Simulation summary

Task: estimate the DFT (r2SCAN) result for Au<sub>6</sub>Sc<sub>5</sub>Y in Immm.
Answer: occupation n_4d per Y atom 2.3, occupied Y 4d band center relative to the Fermi level -2.68 eV, occupation n_3d per Sc atom 1.8, occupied Sc 3d band center relative to the Fermi level -2.40 eV, occupation n_5d per Au atom 9.6 and occupied Au 5d band center relative to the Fermi level -5.17 eV

Q: What does DFT (r2SCAN) give for La<sub>3</sub>Ca<sub>2</sub>Ge<sub>3</sub> in P6<sub>3</sub>/mcm?
A: The occupation n_5d per La atom is 2.1, the occupied La 5d band center relative to the Fermi level is -1.64 eV, the occupation n_4f per La atom is 0.1, the occupied La 4f band center relative to the Fermi level is -1.07 eV, the occupation n_4s per Ge atom is 1.5 and the occupied Ge 4s band center relative to the Fermi level is -7.64 eV.

Q: What does DFT (r2SCAN) give for GaNiS<sub>2</sub> in P-4m2?
A: The occupation n_3d per Ni atom is 8.8, the occupied Ni 3d band center relative to the Fermi level is -1.95 eV, the occupation n_4s per Ga atom is 1.0, the occupied Ga 4s band center relative to the Fermi level is -8.81 eV, the occupation n_4p per Ga atom is 1.7 and the occupation n_3p per S atom is 4.6.

Task: estimate the DFT (r2SCAN) result for La2Cu4Zn3Ga in P-4m2.
Answer: occupation n_5d per La atom 2.5, occupied La 5d band center relative to the Fermi level -2.27 eV, occupation n_4f per La atom 0.2, occupied La 4f band center relative to the Fermi level -1.71 eV, occupation n_3d per Cu atom 9.7 and occupied Cu 3d band center relative to the Fermi level -3.20 eV

Q: What does r2SCAN+rVV10 give for C<sub>11</sub>H<sub>11</sub>N<sub>3</sub>O<sub>2</sub> in P-1?
A: The occupation n_2p per N atom is 2.8 and the centre of gravity of the occupied N 2p states with respect to the top of the valence band is -5.74 eV.

Task: estimate the r2SCAN+rVV10 result for Y<sub>2</sub>CeTl<sub>3</sub>S<sub>6</sub> in C2/m.
Answer: occupation n_6s per Tl atom 1.9, centre of gravity of the occupied Tl 6s states with respect to the top of the valence band -5.38 eV, occupation n_6p per Tl atom 0.9, occupation n_5d per Ce atom 1.7, occupation n_4f per Ce atom 1.2 and centre of gravity of the occupied Ce 4f states with respect to the top of the valence band -0.29 eV

Q: What does DFT (r2SCAN) give for V<sub>3</sub>Ti<sub>2</sub>C<sub>4</sub> in C2/m?
A: The occupation n_3d per Ti atom is 2.8, the occupied Ti 3d band center relative to the Fermi level is -2.92 eV, the occupation n_3d per V atom is 3.8, the occupied V 3d band center relative to the Fermi level is -3.32 eV, the occupation n_2p per C atom is 3.3 and the occupied C 2p band center relative to the Fermi level is -4.25 eV.

Task: estimate the DFT (r2SCAN) result for niobium iron antimonide half-Heusler.
Answer: occupation n_4d per Nb atom 4.3, centre of gravity of the occupied Nb 4d states with respect to the top of the valence band -2.20 eV, occupation n_3d per Fe atom 7.1, centre of gravity of the occupied Fe 3d states with respect to the top of the valence band -1.32 eV, occupation n_5s per Sb atom 1.4 and centre of gravity of the occupied Sb 5s states with respect to the top of the valence band -10.24 eV

Task: estimate the DFT (r2SCAN) result for EuHF<sub>10</sub>B<sub>2</sub> in P2<sub>1</sub>/m.
Answer: occupation n_5d per Eu atom 0.9, centre of gravity of the occupied Eu 5d states with respect to the top of the valence band -3.54 eV, occupation n_4f per Eu atom 6.1, centre of gravity of the occupied Eu 4f states with respect to the top of the valence band -0.65 eV, occupation n_2p per B atom 0.8 and centre of gravity of the occupied B 2p states with respect to the top of the valence band -5.25 eV

Task: estimate the r2SCAN+rVV10 result for TlScGeSe3 in P21/m.
Answer: occupation n_4p per Ge atom 2.2, occupation n_4p per Se atom 4.6 and centre of gravity of the occupied Se 4p states with respect to the top of the valence band -2.86 eV

Q: What does DFT (r2SCAN) give for AlGa<sub>4</sub>Ba<sub>2</sub>Ge<sub>3</sub> in P-4m2?
A: The occupation n_5p per Ba atom is 5.9, the occupied Ba 5p band center relative to the Fermi level is -14.19 eV, the occupation n_4s per Ga atom is 1.2, the occupied Ga 4s band center relative to the Fermi level is -6.53 eV, the occupation n_4p per Ga atom is 2.2 and the occupied Ga 4p band center relative to the Fermi level is -3.93 eV.

Task: estimate the r2SCAN+U result for CeAcB<sub>2</sub>O<sub>6</sub> in C2/c.
Answer: occupation n_5f per Ac atom 0.4, centre of gravity of the occupied Ac 5f states with respect to the top of the valence band -4.80 eV, occupation n_2p per B atom 1.0, centre of gravity of the occupied B 2p states with respect to the top of the valence band -6.63 eV, occupation n_2p per O atom 4.8 and centre of gravity of the occupied O 2p states with respect to the top of the valence band -4.95 eV

Task: estimate the DFT (r2SCAN) result for AuCu<sub>2</sub>La in Cmcm.
Answer: occupation n_5d per Au atom 9.6 and occupied Au 5d band center relative to the Fermi level -5.14 eV

Task: estimate the DFT (r2SCAN) result for V<sub>4</sub>Am<sub>3</sub>EuO<sub>16</sub> in P-4m2.
Answer: occupation n_5d per Eu atom 1.0, occupied Eu 5d band center relative to the Fermi level -4.48 eV, occupation n_4f per Eu atom 6.5, occupied Eu 4f band center relative to the Fermi level -0.71 eV, occupation n_6d per Am atom 1.1 and occupied Am 6d band center relative to the Fermi level -4.65 eV

Task: estimate the r2SCAN+rVV10 result for C<sub>20</sub>H<sub>18</sub>Cl<sub>4</sub>N<sub>8</sub>Pd<sub>2</sub> in P-1.
Answer: occupation n_1s per H atom 0.7, centre of gravity of the occupied H 1s states with respect to the top of the valence band -6.51 eV, occupation n_3p per Cl atom 5.5 and centre of gravity of the occupied Cl 3p states with respect to the top of the valence band -1.71 eV

Q: What does DFT (r2SCAN) give for Pm6CrSi2S14 in P1?
A: The occupation n_5d per Pm atom is 1.8, the occupation n_3d per Cr atom is 4.7, the centre of gravity of the occupied Cr 3d states with respect to the top of the valence band is -2.27 eV, the occupation n_3p per Si atom is 2.2, the occupation n_3p per S atom is 4.7 and the centre of gravity of the occupied S 3p states with respect to the top of the valence band is -3.90 eV.

Q: What does DFT (r2SCAN) give for In<sub>10</sub>Ag<sub>2</sub>Ba in Fmmm?
A: The occupation n_5p per In atom is 2.0 and the occupied In 5p band center relative to the Fermi level is -3.27 eV.

Q: What does r2SCAN+U give for NiPr<sub>2</sub>O<sub>4</sub> in P4<sub>2</sub>/ncm?
A: The occupation n_5d per Pr atom is 1.3, the centre of gravity of the occupied Pr 5d states with respect to the top of the valence band is -3.43 eV, the occupation n_3d per Ni atom is 8.2, the centre of gravity of the occupied Ni 3d states with respect to the top of the valence band is -2.79 eV, the occupation n_2p per O atom is 5.0 and the centre of gravity of the occupied O 2p states with respect to the top of the valence band is -2.94 eV.

Q: What does r2SCAN+rVV10 give for SnAsSe4 in C2/m?
A: The occupation n_5s per Sn atom is 1.3, the occupied Sn 5s band center relative to the Fermi level is -7.86 eV, the occupation n_5p per Sn atom is 2.1, the occupation n_4s per As atom is 1.8, the occupied As 4s band center relative to the Fermi level is -10.75 eV and the occupation n_4p per As atom is 2.8.

Q: What does DFT (r2SCAN) give for Al<sub>3</sub>Rh<sub>2</sub>RuSc<sub>3</sub> in P-62m?
A: The occupation n_3d per Sc atom is 1.8, the occupied Sc 3d band center relative to the Fermi level is -2.19 eV, the occupation n_4d per Ru atom is 7.7, the occupied Ru 4d band center relative to the Fermi level is -2.44 eV, the occupation n_4d per Rh atom is 8.4 and the occupied Rh 4d band center relative to the Fermi level is -2.68 eV.

Q: What does DFT (r2SCAN) give for Co<sub>6</sub>TiGe<sub>6</sub> in P6/mmm?
A: The occupation n_3d per Ti atom is 3.0, the occupied Ti 3d band center relative to the Fermi level is -2.22 eV, the occupation n_3d per Co atom is 8.0, the occupied Co 3d band center relative to the Fermi level is -1.92 eV, the occupation n_4s per Ge atom is 1.4 and the occupied Ge 4s band center relative to the Fermi level is -9.42 eV.

Task: estimate the DFT (r2SCAN) result for Au<sub>2</sub>Pd<sub>3</sub>V in Cmmm.
Answer: occupation n_3d per V atom 3.7, occupied V 3d band center relative to the Fermi level -1.86 eV, occupation n_4d per Pd atom 9.3, occupied Pd 4d band center relative to the Fermi level -2.86 eV, occupation n_5d per Au atom 9.7 and occupied Au 5d band center relative to the Fermi level -4.36 eV

Q: What does r2SCAN+U give for samarium ferroborate in R32?
A: The occupation n_5d per Sm atom is 1.1, the centre of gravity of the occupied Sm 5d states with respect to the top of the valence band is -3.42 eV, the occupation n_3d per Fe atom is 5.6, the centre of gravity of the occupied Fe 3d states with respect to the top of the valence band is -5.87 eV, the occupation n_2p per B atom is 1.0 and the centre of gravity of the occupied B 2p states with respect to the top of the valence band is -4.81 eV.

Task: estimate the DFT (r2SCAN) result for AuCaF<sub>6</sub> in P-1.
Answer: occupation n_5d per Au atom 8.3, centre of gravity of the occupied Au 5d states with respect to the top of the valence band -4.53 eV, occupation n_2p per F atom 5.6 and centre of gravity of the occupied F 2p states with respect to the top of the valence band -3.08 eV